Computed values

According to r2SCAN+rVV10, an MFM capacitor at 0 V (ferroelectric: tetragonal P4mm BaTiO₃ (001), both electrodes: Ag (001)) (17 cation planes thick, ending in BaO, fcc Ag strained to fit the film, abrupt single-domain model) (remark: not checked against measurements; sensitive to the k-mesh) has an out-of-plane electric field in the film (negative when opposite to the polarization) of -2.4 MV/cm.
According to r2SCAN, an O atom (bonded to 1 In and 2 Ga; to 1 In and 3 Ga without the defect; 2.71 Å from the defect) at an O vacancy holding one H (charge +1; as H on metal; the missing O was bonded to 1 In and 2 Ga; nearest metals Ga at 1.7 Å, In at 2.2 Å, Ga at 2.8 Å, In at 3.4 Å and Ga at 3.6 Å) in amorphous In-Ga oxide (In:Ga = 1:1) (remark: such values missed their lab check; a learned potential made the glass; includes a lasting rearrangement of the glass) has a ¹⁷O quadrupolar coupling constant C_Q of 5.36 MHz and an EFG tensor asymmetry of 0.24.
At the dielectric-dependent range-separated hybrid r2SCAN level, platinum on the nitrogen site in freestanding monolayer h-BN shows a stable charge state at midgap Fermi level of 0.00 e, an upper limit of the stable charge-state range of 1 e and a lower limit of the stable charge-state range of -1 e.
At the ωB97X-D3(BJ) level, the reactant complex of the gas-phase protolysis NbCl5 + N2H4 → Nb(NH2NH)Cl4 + HCl (singlet) shows a r(H–Cl) for the bond made in the reaction of 2.59 Å and a H-Cl MBO (bond formed on reaction) of 0.03.
At the r2SCAN level, an O atom (bonded to 2 In and 1 Ga; 2.83 Å from the defect) at an O vacancy holding one H (charge -1; as H on metal; the missing O was bonded to 3 In and 1 Ga; nearest metals Ga at 1.9 Å, In at 2.6 Å, In at 2.7 Å, In at 3.1 Å and Ga at 3.2 Å) in a-InGaZnO₄ at a low density of 5.53 g/cm³ (remark: not checked against measurements; a learned potential made the glass; metals trap two of the electrons, and in HSE06 such forms are almost never as stable as charge +1; includes a lasting rearrangement of the glass; without the cell's charged background, about 0.2 eV higher per unit of positive charge; with the core hole its sign may differ) shows a ΔEB(O 1s, initial state) with respect to the pristine-film O average of 0.21 eV and an initial-state chemical shift of the O 1s XPS binding energy from the same atom's defect-free value of 0.26 eV.
At the harmonic transition-state theory on RPBE//rev-vdW-DF2 level, the reaction Mo((CH3)3CN)2(N(CH3)2)2* → Mo((CH3)3CN)(N(CH3)2)2* + (CH3)3CN* on Mo(110) precovered with 9.1 O per nm² (1.75 nm² cell) shows a log10 of the reverse rate constant in s⁻¹ at 300 °C, per site at unit coverages of -17.4 and a log10 of the unblocked reaction probability per gas-surface encounter at 300 °C (no blocking by the layer) of -32.5.
At the rev-vdW-DF2 level, the reaction CCCCC* → CCC* + C2* on Al-terminated Al3Ti(110) shows a C–C separation in the transition state of the bond undergoing scission of 2.15 Å, an abs(ν_imag) at the TS, rigid slab of 474 cm^-1 and a zero-point energy correction to the forward activation energy of -0.06 eV.
According to r2SCAN+rVV10, a ferroelectric o-phase (Pca21) Hf₀.₅Zr₀.₅O₂ (001) layer between two grounded Ta-terminated TaN (111) contacts (8 cation planes thick, ordered alloy, rock-salt TaN strained to fit the film, abrupt single-domain model, polarization counted from cubic fluorite, polarized from bottom to top, with one O moved from the film's outermost layer into the electrode at the top interface, one per 79 Å², neutral cell, planes counted from the interface that the polarization points away from) (remark: not checked against measurements; an electrode reconstructed; the vacancy moved or changed its form; the defect is spread over several sites) has a change in band position relative to the Fermi level in cation plane 7 on introducing the defect of -0.13 eV and a change in band position relative to the Fermi level in cation plane 8 on introducing the defect of -0.16 eV.